Simulation summary

With rev-vdW-DF2, we obtain for atomic I coadsorbed with a pre-existing O adlayer (13.0 atoms nm⁻²) on Al-terminated RuAl(100) (periodic surface cell of 1.07 square nanometres) (remark: the surface itself rearranges; the layer rearranges into a lower form than its reference; the layer has a lower arrangement that the search missed; may include a further rebuilding of the surface) a shortest I–Al bond length between adsorbate and surface of 2.73 Å.